Computed values

scalar-relativistic r2SCAN predicts that an isolated pair of neutral P and Mo atoms (lowest electronic state found) has a highest occupied molecular orbital energy at a separation of 0.2 Å of -4.37 eV, a highest occupied molecular orbital energy at a separation of 0.25 Å of -4.43 eV, a highest occupied molecular orbital energy at a separation of 0.3 Å of -4.42 eV, a highest occupied molecular orbital energy at a separation of 0.35 Å of -4.36 eV, a highest occupied molecular orbital energy at a separation of 0.4 Å of -3.58 eV and a highest occupied molecular orbital energy at a separation of 0.45 Å of -3.45 eV.
scalar-relativistic r2SCAN gives an isolated pair of neutral S and Pd atoms (lowest electronic state found) a highest occupied molecular orbital energy at a separation of 2 Å of -5.56 eV.